Compound  System  Functional  Remark  Contact hyperfine coupling to the Zn-67 nucleus [MHz]  Zinc-67 principal hyperfine parameter A of smallest magnitude [MHz]  Principal value of A(⁶⁷Zn) with the second-largest magnitude [MHz]  ⁶⁷Zn hyperfine tensor eigenvalue of greatest magnitude [MHz]
amorphous InGaZnO4 cooled from the melt at 270 K/ps  Zn atom (neighbours O at 1.80, 1.92 and 2.01 Å; nearest metal Ga at 3.08 Å; 2.19 Å from the defect) at an O vacancy holding one H (charge 0; as H on metal; the missing O was bonded to 2 In and 1 Ga; nearest metals In at 2.0 Å, Zn at 2.2 Å, Zn at 2.6 Å, Zn at 2.7 Å and Ga at 2.9 Å)  LAK on r2SCAN geometries  not checked against measurements; a learned potential made the glass; it may ionize in a larger cell; the isotropic part lacks core polarization  -6.8  -3.2  -7.4  -9.7